Calculated properties

DD-PBE0 gives H_O (one H on an O site) in amorphous In-Ga-Zn oxide with In:Ga:Zn = 1:4:1 (mean over sites, Fermi level at the conduction band minimum, against ½O2 and ½H2) (remark: a learned potential made the glass; not checked against measurements) a formation energy of the defect in the +1 charge state of 4.12 eV.

B2GP-PLYP-D3(BJ)//ωB97X-D3(BJ) gives the reaction ReOCl3(g) + e⁻ → ReOCl2(g) + Cl⁻(g) (remark: not checked against measurements) a thermochemical onset at 0 K of -0.40 eV.

optB88-vdW//rev-vdW-DF2 predicts that the CN adlayer on the Si-terminated TiSi(210) surface (b < c < a) (surface cell area 0.97 nm²) (remark: not checked against measurements; lies above a mixture of thinner and denser layers in rev-vdW-DF2) has an average formation energy per adsorbate at a coverage of 10.3 nm⁻², relative to gas-phase CH4, NH3 and H2 of 2.73 eV.

rev-vdW-DF2 gives the reaction MoOCl4(g) + 5 BH3(g) → Mo(s) + 4 BH2Cl(g) + BH2OH(g) + 2 H2(g) (remark: this method missed its lab check, putting depositions too far uphill) a reaction energy (electronic) of -4.46 eV, a ΔrG at 200 °C, pi = 1 bar for every gas of -5.07 eV, a ΔrG at 300 °C, pi = 1 bar for every gas of -5.21 eV and a ΔrG at 400 °C, pi = 1 bar for every gas of -5.34 eV.